{"formula": "NiSi2", "sg": "Fm-3m", "case": "randomly placed Ni vacancies, 12.1 per 100 lattice sites, or 36% of the Ni sites", "xc": "LDA on PBEsol geometries", "density of states at the Fermi level [states/(eV atom)]": 0.32}
{"formula": "gas-phase reaction ZnMe2(OMe2) → ZnMe2 + Me2O", "xc": "PBE0-D3(BJ)", "Zn-O bond distance to the departing ligand in the reactant complex [Å]": 2.436, "overall Wiberg-Mayer bond order between the leaving ligand and the rest of the complex": 0.05, "compliance-based force constant of the bond that breaks [N/m]": 14, "net Bader charge on the leaving group in the reactant [e]": 0.01, "electronic dissociation energy with fragments kept at their geometries in the reactant [kJ mol⁻¹]": 33}
{"formula": "polar orthorhombic hafnium(IV) oxide", "sg": "#29", "case": "yttrium dopant on a hafnium site (Y_{Hf})", "xc": "DD-RSH-CAM", "remark": "this method missed its lab check", "ε(+/-) − E_v [eV]": 1.47, "E_c − ε(+/-) [eV]": 5.64}
{"formula": "gaseous MoSCl3⁺", "case": "singlet, cation of: trichlorosulfidomolybdenum", "xc": "ωB97X-D3(BJ)", "zero-point energy correction [eV]": 0.184, "lowest harmonic vibrational frequency [cm⁻¹]": 127, "highest ν_harm [cm⁻¹]": 679}